DFT results

Tl-substituted ZnO (P63mc, Zn-site dopant fraction 1.39%, dopant density 5.9×10²⁰ cm⁻³), periodic doping, neutral charge state, lattice vectors held at pristine r2SCAN values, 3m symmetry at the dopant; r2SCAN meta-GGA (remark: not checked against measurements); average first-shell distance around thallium: 2.237 angstrom; minimum nearest-neighbour distance of Tl: 2.231 angstrom; d_max(Tl–NN): 2.254 angstrom; displacement of the Tl atom from its ideal lattice site: 0.03 angstrom; total spin moment per impurity: 0.77 Bohr magnetons; avg. NN bond length of the replaced host atom (undoped): 1.973 angstrom